Relaxed structures from a DFT study of Zn on Ga's site at the threading screw (c-type) dislocation in GaN (P63mc)

They can include metastable forms and reference structures, such as a clean host or a free molecule. Learned potentials proposed many of the starting structures, and made any amorphous part.

The defect in the dipole's cell (Ga335N336Zn, charge -1), relaxed in r2SCAN:
672
Lattice="17.5781 -19.2567 2.5678 20.6375 19.2567 -2.5087 0 0 10.3674" pbc="T T T"
N 15.38 13.303 -1.4
N 16.967 10.536 -1.341
N 23.314 10.561 -1.3
N 24.896 13.328 -1.289
N 20.14 10.553 -1.242
N 18.545 13.315 -1.193
N 21.721 13.324 -1.161
N 20.113 16.086 -0.952
N 23.291 16.094 -0.991
Ga 13.75 8.703 -0.919
Ga 26.526 8.721 -0.88
Ga 15.346 11.459 -0.805
Ga 15.345 5.952 -0.657
Ga 24.93 5.98 -0.668
Ga 16.942 8.706 -0.684
Ga 23.333 8.725 -0.662
Ga 24.927 11.474 -0.728
Ga 20.137 8.718 -0.596
Ga 18.536 11.463 -0.621
Ga 21.732 11.47 -0.596
Ga 16.931 14.218 -0.582
Ga 18.543 5.965 -0.506
Ga 21.737 5.977 -0.506
Ga 20.125 14.216 -0.463
Ga 23.32 14.222 -0.509
N 4.249 3.241 -0.25
Ga 16.954 3.214 -0.323
Ga 20.146 3.226 -0.273
Ga 23.331 3.242 -0.337
Ga 18.509 16.964 -0.25
Ga 21.699 16.967 -0.227
Ga 12.197 0.462 0.023
Ga 15.385 0.468 -0.005
Ga 18.569 0.472 0.009
Ga 21.741 0.484 0.018
Ga 24.883 0.517 -0.004
N 32.849 3.238 -0.021
N 7.494 3.231 0.06
N 9.262 0.389 0.236
Ga 2.63 2.289 0.231
Ga 23.387 -2.26 0.384
Ga 5.826 2.287 0.354
Ga 34.44 2.271 0.375
N 28.25 -3.169 0.476
Ga 13.826 -2.284 0.485
N 9.051 5.951 0.503
N 31.222 5.962 0.483
Ga 26.567 -2.232 0.611
Zn 31.237 2.245 0.618
N 29.485 3.243 0.692
N 10.619 8.705 0.694
N 29.655 8.732 0.744
Ga 24.982 -5.012 0.782
N 8.948 -3.146 0.78
N 10.738 3.215 0.809
Ga 32.866 4.995 0.842
N 7.43 -5.926 0.924
Ga 12.243 -5.025 0.912
Ga 10.634 -2.245 0.941
Ga 9.049 2.386 0.874
Ga 7.392 5.033 0.873
N 28.053 5.982 0.944
N 12.221 5.946 0.972
N 13.792 8.698 1.037
Ga 10.65 -7.775 1.146
Ga 26.569 -7.779 1.078
N 31.377 -3.16 1.127
Ga 8.985 7.781 1.149
N 26.482 8.737 1.075
N 15.392 11.441 1.148
Ga 28.154 -4.992 1.18
N 24.899 11.498 1.227
N 5.813 -3.164 1.318
Ga 29.7 5.016 1.337
N 15.371 5.922 1.3
N 24.9 5.958 1.287
N 16.964 8.688 1.27
N 23.313 8.722 1.292
N 18.554 11.464 1.333
Ga 29.74 -7.783 1.44
Ga 9.063 -4.987 1.366
N 13.8 3.138 1.44
N 26.472 3.176 1.352
Ga 10.582 5.026 1.391
N 18.551 5.934 1.449
N 21.729 5.949 1.448
N 20.139 8.707 1.358
N 21.726 11.481 1.358
N 16.979 14.225 1.371
N 23.309 14.254 1.446
Ga 7.479 -7.775 1.503
N 34.515 -3.164 1.506
Ga 29.741 -2.18 1.52
Ga 12.163 7.789 1.535
N 20.139 14.238 1.49
N 16.971 3.167 1.634
N 23.326 3.184 1.62
Ga 28.111 7.805 1.557
Ga 13.756 10.54 1.642
Ga 31.327 -5.023 1.67
N 7.161 -0.371 1.666
N 28.237 0.366 1.714
N 20.151 3.18 1.683
Ga 26.522 10.566 1.722
N 18.55 16.996 1.703
N 21.714 17.003 1.727
Ga 5.876 -5.032 1.787
N 4.162 -0.39 1.807
Ga 28.133 2.314 1.838
Ga 26.531 5.054 1.824
Ga 15.347 7.785 1.839
Ga 15.369 13.26 1.831
Ga 7.395 -2.254 1.892
N 1.019 -0.407 1.851
N 32.854 -0.352 1.853
N 36.058 -0.406 1.913
Ga 13.751 5.029 1.869
Ga 24.932 7.809 1.855
Ga 16.95 10.529 1.889
Ga 23.334 10.559 1.93
Ga 24.928 13.318 1.939
N 29.53 -0.268 2.05
N 12.251 0.291 1.979
N 15.413 0.396 1.952
N 18.588 0.419 1.965
N 21.774 0.426 1.976
N 24.974 0.416 1.959
Ga 18.545 7.792 1.998
Ga 21.739 7.805 2.005
Ga 20.14 10.548 1.988
Ga 18.542 13.289 2.035
Ga 32.894 -2.27 2.132
Ga 12.23 2.22 2.056
Ga 16.95 5.043 2.099
Ga 23.34 5.059 2.09
Ga 21.732 13.303 2.068
N 18.612 -16.023 2.249
Ga 4.246 -2.279 2.188
N 2.617 2.352 2.187
Ga 20.147 5.052 2.166
Ga 23.319 16.059 2.236
N 15.406 -16.032 2.304
N 17.017 -2.336 2.282
N 20.209 -2.325 2.264
N 23.413 -2.321 2.343
Ga 8.804 0.344 2.311
Ga 15.381 2.289 2.32
Ga 24.941 2.317 2.289
N 5.804 2.38 2.304
N 34.428 2.354 2.341
Ga 20.125 16.045 2.275
N 13.837 -2.36 2.437
Ga 18.565 2.301 2.401
Ga 21.753 2.31 2.401
N 17.001 -13.289 2.502
N 20.211 -13.284 2.51
N 18.614 -5.07 2.487
N 21.812 -5.061 2.535
N 18.608 -10.548 2.607
N 17.011 -7.811 2.632
N 20.213 -7.806 2.618
N 15.419 -5.08 2.587
N 26.648 -2.338 2.59
Ga 2.595 0.463 2.588
Ga 5.714 0.474 2.585
Ga 31.333 0.615 2.645
N 13.791 -13.283 2.655
N 23.424 -13.288 2.692
N 15.403 -10.55 2.686
N 21.815 -10.545 2.684
N 25.011 -5.048 2.738
Ga 17.007 -0.452 2.703
Ga 20.186 -0.443 2.706
Ga 23.377 -0.429 2.733
Ga 26.588 -0.419 2.746
Ga 34.461 0.454 2.672
Ga 37.644 0.455 2.662
N 31.17 2.489 2.724
Ga 17.011 -16.974 2.799
N 13.811 -7.816 2.798
N 23.414 -7.799 2.755
Ga 13.846 -0.459 2.755
N 8.963 2.271 2.83
N 7.421 5.061 2.827
N 32.845 5.094 2.805
N 12.197 -10.538 2.914
N 25.016 -10.55 2.916
N 12.232 -5.09 2.864
N 10.68 -2.421 2.901
N 26.602 -7.797 3.034
Ga 18.618 -3.2 2.981
Ga 21.807 -3.187 3.016
Ga 4.198 3.213 2.976
Ga 15.409 -14.232 3.121
Ga 18.603 -14.222 3.058
Ga 21.791 -14.22 3.147
N 10.609 -7.771 3.103
N 28.203 -5.062 3.138
Ga 15.444 -3.21 3.07
Ga 10.716 -0.535 3.109
N 9.032 7.768 3.107
Ga 17.012 -11.474 3.237
Ga 20.2 -11.466 3.24
Ga 17.028 -5.961 3.206
Ga 20.21 -5.95 3.183
Ga 25.008 -3.161 3.187
Ga 32.842 3.211 3.227
Ga 15.429 -8.722 3.344
Ga 18.613 -8.713 3.258
Ga 21.798 -8.705 3.323
Ga 23.394 -5.939 3.31
N 9.01 -4.991 3.328
Ga 7.375 3.18 3.272
N 29.62 5.054 3.298
Ga 13.825 -11.475 3.389
Ga 23.383 -11.466 3.402
N 29.786 -7.798 3.398
Ga 13.853 -5.976 3.387
Ga 12.302 -3.241 3.367
N 10.627 4.973 3.353
Ga 24.976 -8.708 3.537
N 7.433 -7.754 3.461
N 29.935 -2.48 3.463
N 12.205 7.754 3.494
N 28.064 7.803 3.514
Ga 12.237 -8.71 3.574
Ga 26.561 -5.946 3.602
N 31.418 -5.088 3.619
N 13.792 10.529 3.598
Ga 10.648 -11.479 3.686
Ga 10.655 -5.936 3.731
N 5.845 -4.98 3.746
Ga 28.199 -3.226 3.696
Ga 8.978 5.927 3.727
Ga 31.283 5.944 3.706
N 26.487 10.567 3.678
N 27.953 2.256 3.798
N 13.796 4.987 3.827
N 26.461 5.046 3.781
N 15.377 7.764 3.795
N 24.896 7.804 3.81
N 16.967 10.534 3.842
N 15.382 13.299 3.783
Ga 9.063 -8.699 3.907
Ga 28.151 -8.71 3.866
N 7.429 -2.171 3.85
Ga 29.647 3.208 3.875
Ga 10.573 8.702 3.921
N 20.14 10.551 3.941
N 23.313 10.563 3.884
N 24.895 13.329 3.895
Ga 29.751 -5.962 4.025
Ga 9.078 -3.167 3.984
N 12.242 2.178 4.001
Ga 10.565 3.14 4.002
N 23.305 5.04 4.043
N 18.554 7.78 3.951
N 21.726 7.795 3.958
Ga 29.702 8.717 3.97
N 18.549 13.31 3.989
N 21.722 13.324 4.023
N 32.994 -2.268 4.077
N 4.255 -2.232 4.144
Ga 29.742 -0.692 4.114
N 16.967 5.013 4.054
N 20.14 5.028 4.12
Ga 7.477 -5.932 4.15
N 24.872 2.285 4.241
Ga 12.154 5.934 4.199
Ga 28.11 5.973 4.173
N 20.117 16.083 4.231
N 23.292 16.094 4.193
N 15.383 2.248 4.274
Ga 13.75 8.702 4.265
Ga 26.522 8.728 4.305
Ga 31.396 -3.299 4.378
N 18.559 2.266 4.355
N 21.727 2.277 4.354
Ga 15.347 11.456 4.379
Ga 5.894 -3.176 4.542
N 2.644 0.502 4.541
N 5.848 0.536 4.518
Ga 15.345 5.951 4.527
Ga 24.926 5.984 4.515
Ga 16.942 8.705 4.5
Ga 23.331 8.726 4.522
Ga 24.926 11.476 4.456
N 31.314 0.406 4.618
N 34.5 0.487 4.625
N 37.673 0.493 4.616
Ga 26.514 3.252 4.574
Ga 20.137 8.717 4.588
Ga 18.537 11.46 4.563
Ga 21.732 11.47 4.588
Ga 16.935 14.209 4.602
Ga 34.523 -3.226 4.73
N 13.777 -0.507 4.712
N 16.978 -0.489 4.658
N 20.159 -0.481 4.66
N 23.314 -0.477 4.685
N 26.4 -0.48 4.706
Ga 13.743 3.201 4.663
Ga 18.543 5.964 4.678
Ga 21.735 5.978 4.677
Ga 20.126 14.214 4.72
Ga 23.32 14.222 4.675
N 17.001 -16.915 4.757
Ga 23.328 3.243 4.847
N 18.601 -3.225 4.936
Ga 7.504 -0.404 4.904
Ga 28.013 0.516 4.91
N 4.248 3.241 4.933
Ga 16.954 3.214 4.86
Ga 20.145 3.226 4.911
Ga 18.513 16.958 4.934
N 18.603 -14.174 5.013
N 15.394 -3.231 5.026
N 21.807 -3.22 4.973
Ga 4.254 -0.448 5.04
Ga 21.7 16.966 4.956
N 15.403 -14.178 5.077
N 21.801 -14.166 5.101
N 20.214 -5.962 5.138
N 25.019 -3.215 5.148
Ga 1.052 -0.459 5.079
Ga 32.894 -0.501 5.052
Ga 36.08 -0.47 5.137
N 10.464 -0.404 5.09
N 17.006 -11.442 5.191
N 20.209 -11.437 5.193
N 18.611 -8.702 5.211
N 17.007 -5.966 5.16
Ga 12.197 0.462 5.207
Ga 15.385 0.468 5.179
Ga 18.57 0.472 5.193
Ga 21.741 0.484 5.202
Ga 24.885 0.517 5.178
N 7.494 3.231 5.244
N 32.821 3.221 5.194
N 13.805 -11.438 5.344
N 15.406 -8.703 5.298
N 21.816 -8.703 5.278
N 13.797 -5.962 5.344
N 23.421 -5.961 5.267
N 12.168 -3.205 5.331
N 23.411 -11.448 5.357
N 9.262 0.389 5.42
Ga 2.629 2.289 5.414
Ga 15.4 -16.06 5.526
Ga 18.594 -16.051 5.477
N 12.199 -8.7 5.531
N 25.017 -8.717 5.494
Ga 17.009 -2.283 5.51
Ga 20.198 -2.277 5.492
Ga 5.825 2.287 5.538
N 10.606 -11.458 5.644
N 26.62 -5.958 5.561
Ga 23.387 -2.26 5.567
Ga 34.457 2.262 5.561
Ga 17.005 -13.305 5.73
Ga 20.19 -13.296 5.739
N 10.591 -5.934 5.69
Ga 18.612 -5.034 5.717
N 28.246 -3.176 5.654
Ga 13.826 -2.283 5.669
N 9.051 5.951 5.686
N 31.226 5.963 5.666
Ga 18.605 -10.545 5.837
N 28.199 -8.726 5.824
Ga 20.205 -7.786 5.848
Ga 15.427 -5.039 5.817
Ga 21.8 -5.026 5.763
Ga 26.568 -2.23 5.793
Ga 31.26 2.236 5.819
N 29.578 3.201 5.832
Ga 13.826 -13.302 5.878
Ga 23.375 -13.301 5.917
Ga 15.422 -10.548 5.915
Ga 21.792 -10.542 5.913
N 9.02 -8.697 5.864
Ga 17.018 -7.791 5.863
N 10.619 8.704 5.878
N 29.656 8.729 5.927
Ga 13.832 -7.793 6.028
Ga 23.391 -7.783 5.984
N 29.793 -5.954 5.982
Ga 24.983 -5.012 5.965
N 8.948 -3.145 5.963
N 10.738 3.215 5.993
Ga 32.87 5.013 6.037
Ga 24.978 -10.551 6.143
Ga 12.236 -10.548 6.141
N 7.43 -5.925 6.107
Ga 12.244 -5.024 6.095
Ga 10.634 -2.244 6.125
Ga 9.049 2.386 6.057
Ga 7.392 5.033 6.057
N 28.069 5.96 6.13
N 12.221 5.945 6.156
N 13.792 8.697 6.221
Ga 10.65 -7.773 6.33
Ga 26.568 -7.78 6.261
N 31.386 -3.171 6.308
Ga 8.985 7.781 6.333
N 26.488 8.729 6.26
N 15.393 11.438 6.332
Ga 28.151 -4.997 6.363
N 24.901 11.496 6.411
N 5.813 -3.164 6.502
N 26.503 3.17 6.533
Ga 29.716 4.999 6.512
N 15.372 5.921 6.484
N 24.907 5.953 6.471
N 16.965 8.687 6.454
N 20.14 8.706 6.542
N 23.316 8.72 6.476
N 18.556 11.462 6.516
N 21.727 11.479 6.542
Ga 29.74 -7.785 6.624
Ga 9.063 -4.986 6.55
N 13.8 3.138 6.624
Ga 10.582 5.026 6.575
N 18.553 5.933 6.633
N 21.732 5.947 6.632
N 16.982 14.218 6.555
N 23.31 14.252 6.63
Ga 7.478 -7.772 6.687
N 34.526 -3.177 6.686
Ga 29.734 -2.208 6.694
Ga 12.163 7.789 6.719
Ga 28.118 7.794 6.74
N 20.14 14.236 6.674
N 7.162 -0.371 6.849
N 16.972 3.166 6.818
N 23.336 3.183 6.804
Ga 13.756 10.539 6.826
Ga 31.329 -5.03 6.856
N 28.241 0.356 6.886
N 20.155 3.179 6.867
Ga 26.524 10.562 6.905
N 18.55 16.993 6.888
N 21.714 17.002 6.911
Ga 5.876 -5.032 6.971
N 1.023 -0.409 7.035
N 4.163 -0.39 6.99
N 32.892 -0.387 7.016
Ga 28.152 2.295 7.032
Ga 26.537 5.048 7.01
Ga 15.347 7.784 7.023
Ga 24.934 7.806 7.039
Ga 15.37 13.258 7.015
Ga 7.395 -2.253 7.075
N 36.069 -0.413 7.096
N 15.414 0.396 7.135
N 18.589 0.419 7.149
N 24.978 0.413 7.141
Ga 13.751 5.029 7.053
Ga 16.951 10.528 7.073
Ga 23.335 10.558 7.114
Ga 24.929 13.317 7.123
N 29.525 -0.297 7.216
N 12.251 0.291 7.162
N 21.776 0.426 7.159
Ga 12.23 2.22 7.24
Ga 18.546 7.791 7.182
Ga 21.741 7.804 7.189
Ga 20.141 10.546 7.172
Ga 18.544 13.286 7.219
Ga 32.907 -2.294 7.316
Ga 16.951 5.043 7.283
Ga 23.343 5.058 7.274
Ga 21.733 13.302 7.252
N 18.611 -16.022 7.433
Ga 4.246 -2.279 7.372
N 20.209 -2.325 7.448
N 2.62 2.352 7.371
Ga 20.148 5.051 7.35
Ga 23.32 16.058 7.42
N 15.4 -16.027 7.483
N 17.017 -2.336 7.465
N 23.413 -2.321 7.527
Ga 8.805 0.344 7.494
Ga 15.382 2.289 7.504
Ga 24.952 2.314 7.471
N 34.452 2.339 7.517
N 5.805 2.381 7.487
Ga 20.124 16.044 7.459
N 13.837 -2.361 7.621
Ga 18.567 2.301 7.584
Ga 21.758 2.31 7.584
N 17.001 -13.289 7.686
N 20.211 -13.284 7.694
N 18.614 -5.07 7.671
N 21.812 -5.061 7.718
N 13.791 -13.289 7.836
N 18.608 -10.548 7.791
N 17.01 -7.812 7.816
N 20.212 -7.806 7.802
N 15.419 -5.08 7.771
N 26.646 -2.34 7.773
Ga 2.597 0.462 7.772
Ga 5.715 0.474 7.769
Ga 31.373 0.52 7.847
Ga 37.649 0.453 7.846
N 31.247 2.402 7.807
N 23.424 -13.289 7.875
N 15.403 -10.552 7.87
N 21.815 -10.545 7.868
N 23.413 -7.8 7.939
N 25.009 -5.05 7.921
Ga 13.846 -0.459 7.939
Ga 17.007 -0.452 7.887
Ga 20.187 -0.443 7.89
Ga 23.379 -0.429 7.917
Ga 26.591 -0.422 7.935
Ga 34.475 0.44 7.86
Ga 17.011 -16.973 7.981
N 13.812 -7.816 7.982
N 12.232 -5.091 8.048
N 8.964 2.271 8.014
N 7.422 5.061 8.011
N 32.846 5.085 7.984
N 25.015 -10.551 8.1
N 12.198 -10.54 8.098
N 10.68 -2.421 8.085
Ga 18.603 -14.222 8.242
N 26.6 -7.802 8.217
Ga 18.618 -3.2 8.164
Ga 21.807 -3.187 8.2
Ga 4.199 3.213 8.159
Ga 15.412 -14.23 8.308
Ga 21.791 -14.22 8.331
N 10.609 -7.772 8.287
N 28.196 -5.073 8.321
Ga 15.445 -3.21 8.254
Ga 10.716 -0.535 8.293
N 9.032 7.768 8.291
Ga 17.013 -11.474 8.421
Ga 20.2 -11.466 8.424
Ga 18.613 -8.713 8.441
Ga 17.028 -5.961 8.39
Ga 20.21 -5.95 8.367
Ga 25.006 -3.162 8.37
Ga 32.872 3.194 8.414
Ga 15.429 -8.723 8.528
Ga 21.797 -8.706 8.507
Ga 23.393 -5.939 8.494
N 9.01 -4.992 8.511
Ga 7.376 3.18 8.456
N 10.627 4.973 8.537
N 29.636 5.008 8.476
Ga 13.825 -11.476 8.573
Ga 23.383 -11.467 8.586
N 7.434 -7.755 8.645
N 29.785 -7.801 8.581
Ga 13.853 -5.977 8.571
Ga 12.302 -3.241 8.551
N 29.921 -2.52 8.626
Ga 24.974 -8.711 8.721
N 12.205 7.754 8.678
N 28.07 7.788 8.696
Ga 12.238 -8.711 8.758
Ga 26.556 -5.953 8.786
N 31.418 -5.095 8.804
N 13.791 10.53 8.782
Ga 10.649 -11.479 8.872
Ga 10.655 -5.937 8.914
N 5.845 -4.981 8.929
Ga 28.189 -3.24 8.881
Ga 8.979 5.928 8.91
Ga 31.287 5.931 8.893
N 26.489 10.562 8.861
Ga 28.15 -8.711 9.05
N 7.429 -2.172 9.034
N 27.961 2.23 8.984
N 13.796 4.987 9.011
N 26.466 5.035 8.965
N 15.377 7.765 8.978
N 24.898 7.8 8.993
Ga 9.064 -8.701 9.091
Ga 29.64 3.184 9.134
N 18.554 7.78 9.135
N 21.726 7.795 9.142
Ga 10.573 8.703 9.105
Ga 29.749 -5.965 9.208
Ga 9.078 -3.167 9.168
N 12.242 2.178 9.185
Ga 10.565 3.14 9.185
N 16.967 5.013 9.238
N 23.307 5.039 9.227
Ga 29.703 8.712 9.155
Ga 7.478 -5.933 9.334
N 32.997 -2.289 9.259
N 4.255 -2.233 9.328
Ga 29.723 -0.735 9.274
N 20.141 5.028 9.303
N 24.875 2.281 9.421
Ga 12.154 5.934 9.383
Ga 28.117 5.956 9.36
N 15.383 2.248 9.458
N 18.559 2.266 9.538
N 21.728 2.276 9.537
Ga 31.39 -3.302 9.559
Ga 5.894 -3.177 9.726
N 2.643 0.502 9.725
N 5.848 0.535 9.702
N 16.977 -0.489 9.842
N 20.158 -0.481 9.844
N 31.287 0.308 9.752
N 34.488 0.479 9.814
N 37.671 0.491 9.8
Ga 13.743 3.201 9.846
Ga 26.52 3.242 9.764
N 17.008 -16.917 9.938
Ga 34.523 -3.232 9.915
N 13.777 -0.507 9.896
N 23.313 -0.477 9.869
N 26.395 -0.484 9.895
N 18.601 -3.225 10.12
Ga 7.504 -0.404 10.088
Ga 28.022 0.489 10.108
N 18.604 -14.174 10.197
N 15.394 -3.231 10.21
N 21.807 -3.221 10.157
Ga 32.877 -0.506 10.24
Ga 4.254 -0.449 10.223
N 15.404 -14.181 10.263
N 21.801 -14.166 10.284
N 17.007 -5.966 10.344
N 20.214 -5.962 10.322
N 25.018 -3.217 10.331
Ga 1.05 -0.46 10.263
Ga 36.074 -0.47 10.321
N 10.464 -0.405 10.274
N 17.006 -11.442 10.375
N 20.209 -11.437 10.377
N 18.611 -8.703 10.395
N 13.804 -11.442 10.528
N 23.411 -11.448 10.541
N 15.405 -8.704 10.482
N 21.816 -8.703 10.461
N 13.797 -5.963 10.527
N 23.421 -5.962 10.451
N 12.168 -3.206 10.515
Ga 15.411 -16.064 10.715
Ga 18.597 -16.051 10.661
N 12.198 -8.704 10.715
N 25.017 -8.716 10.678
N 26.621 -5.956 10.746
Ga 17.009 -2.283 10.694
Ga 20.198 -2.277 10.675
N 10.605 -11.468 10.829
Ga 17.006 -13.305 10.915
Ga 20.191 -13.296 10.923
N 10.591 -5.936 10.874
Ga 18.612 -5.034 10.9
Ga 21.8 -5.026 10.947
Ga 18.605 -10.545 11.021
N 9.02 -8.702 11.048
N 28.199 -8.726 11.008
Ga 17.018 -7.792 11.046
Ga 20.205 -7.786 11.031
Ga 15.426 -5.039 11.001
Ga 13.825 -13.306 11.067
Ga 23.375 -13.301 11.101
Ga 15.421 -10.55 11.099
Ga 21.792 -10.542 11.097
Ga 13.831 -7.795 11.212
Ga 23.391 -7.783 11.167
N 29.793 -5.952 11.165
Ga 12.235 -10.552 11.325
Ga 24.979 -10.551 11.327
